Simulation summary

With r2SCAN, we obtain for a niobium atom occupying a titanium lattice site (Nb_Ti) in orthorhombic HfTiO4 [#51] (1 in 4) (remark: doubtful) a M_tot per cell of 0.266 Bohr magnetons and a largest local magnetic moment (spin contribution) of 0.333 Bohr magnetons.

Calculations on Hf2Zr2TiN5 [Immm] with PBE yield a computed E_gap of 0.0 eV.

With HSEsol, we obtain for the (100) surface of GaAlO3 [Pmn21] (9.2 Å film) (remark: doubtful: the cells may differ in a second way, such as a distortion that only some of them made, so their differences needn't come from the stated change) an ionisation energy of 8.1 eV.

With PET-MAD-S 1.6 (machine-learned potential), we obtain for the (010) surface of LiC [Immm] (12.1 Å film) a surface energy σ of 1.0 J/m².

With PBE, we obtain for a silicon atom occupying a bismuth lattice site (Si_Bi) in rhombohedral Ba2BiTaO6 (1 in 4) (remark: doubtful) a computed energy of the lowest unoccupied state relative to the highest occupied state of 0.812 eV.

Calculations on L12 Cu3Au(111) surface [#221] (4.3 Å film) with r2SCAN yield an average nearest-neighbour interatomic distance of 2.568 angstrom, an extent of the slab's atomic coordinates along the surface normal of 2.397 angstrom and a shortest nearest-neighbor distance of 2.542 angstrom.

Calculations on a neutral iodine-site vacancy (V_I) in rhombohedral Hg2AsI [#160] (28-atom cell, from the pure elements) with PBE yield an E_f of 1.9 eV.

In the lab, SnO (P4/nmm) shows an ionisation energy of 4.65 eV (film, p-type, measured in air, photoelectron spectroscopy in air). With PBE+D3(BJ), we obtain for an ultrathin sheet of alpha-SnO (4 layers) an ionisation energy of 4.2 eV.

Calculations on an ultrathin sheet of 1T-PtSSe (2 layers) with r2SCAN yield a computed smallest direct gap of 1.051 eV.

Calculations on P substituting for Ge (site 1 of 3) in SnGe [P3m1] (1 in 12) with MACE-MPA-0 (machine-learned potential) yield a ΔE_sub of 0.0 eV.

Calculations on neutral aluminum on the gallium site (Al_Ga) (site 2 of 3) in rhombohedral Ga7AlP2As6 [#146] (32-atom cell) with PBEsol yield a mean outward displacement of first-shell atoms from the defect site of 0.000 angstrom and a largest host-atom relaxation distance of 0.013 angstrom.

Calculations on Ti2RuAl3 [I-4m2] with revPBE yield a density of states N(E) averaged over approximately EF ± 0.4 eV of 0.539 states/eV per atom.